Calculated properties

tetragonal Co2AuTe4 [I41/amd, no. 141], neutral hydrogen interstitial defect (H_i), 28-site supercell, all Δμ = 0 relative to the elemental phases | r2SCAN | defect formation enthalpy ΔHf: 0.74 eV
orthorhombic BaMnF4 [Cmc21, no. 36], (010) facet, film 15.1 angstroms in thickness | PBEsol (remark: not the ground state) | net magnetization: 0.83 μB per atom
tetragonal Cs2AgCuBr6 [I4/mmm, no. 139], (100) facet, film 14.8 angstroms in thickness | HSE06 | ionization energy: 6.79 eV
rhombohedral CoPt2Cu2 [R3m, no. 160] | MACE-MPA-0 (machine-learned potential) | second-order elastic constant C44: 55.76 GPa | ν (Hill average): 0.333 | longitudinal wave velocity of the polycrystalline aggregate: 4.504 km s⁻¹ | transverse wave speed cT in a polycrystalline solid: 2.253 km s⁻¹ | θD^el: 315.6 K